the reaction CHCCHC* → 2 CHC* on Cu(111)
functional: r2SCAN+rVV10//rev-vdW-DF2
remark: not checked against measurements
ΔE_rxn (species adsorbed separately): 0.05 eV

the reaction C2H4* → CH2CH* + H* on Al/Co-terminated CoAl(110)
functional: optB88-vdW//rev-vdW-DF2
remark: not checked against measurements
ΔE_rxn (species adsorbed separately): -0.18 eV

ring opening of adsorbed cyclo[C(CH3)(O)CHCHCHCH] to CH3C(O)CHCHCHCH* on Ir(111)
functional: r2SCAN+rVV10//rev-vdW-DF2
remark: not checked against measurements
ΔE_rxn (species adsorbed separately): -0.23 eV

CH3NCH(ads) → CH3NC(ads) + H(ads) on C54-TiSi2(131) (Si/Ti termination, a < b < c)
functional: rev-vdW-DF2
remark: not checked against measurements
ΔE_rxn (species adsorbed separately): 0.45 eV